Calculated properties

Within PBEsol on HSE06 geometries, As on Ga's site with added H (charge +1; 8.8 Å into the In0.5Ga0.5As from the interface; nearest its centre are As at 1.0 Å, H at 1.0 Å and As at 2.5 Å) in a stack of Al2O3/As-terminated In0.5Ga0.5As(001) (remark: atoms' shifts narrowly missed their lab check; one small model of the interface; the alloy is an ordered stand-in) is found to have a change in initial-state In 3d binding energy caused by the defect at one atom 4.9 Å from its centre of 0.16 eV and a change in initial-state Ga 2p binding energy caused by the defect at one atom 5.0 Å from its centre of 0.17 eV.